Computed values

HSE06 ΔSCF on r2SCAN+rVV10 geometries run on bare α-Al2O3(0001), surface Al atom (bonded to 5 O; 0.7 Å below the adsorbate-free surface's top heavy atom) beside intact adsorbed MgCp2, coverage 0.73 per nm² (remark: its lab check passed, but had no case like this; partly dissociated, with a bond stretched by over 18%) finished: core-level Al 2p3/2 binding-energy shift (relative to the substrate's own line) = -0.14 eV
PBEsol ΔSCF on r2SCAN+rVV10 geometries run on bare NiAl(110), surface Al atom (bonded to 6 Ni and 2 Al, and to F of the adsorbate; 0.1 Å above the adsorbate-free surface's top heavy atom) beside reacted hexafluorobutadiene (split into 2 × F (on Al) and C4F4 (on Al and Ni)), coverage 1.08 per nm² (remark: its lab check passed, but had no case like this; other products may be lower) finished: core-level Al 2p3/2 binding-energy shift (relative to the substrate's own line) = 0.41 eV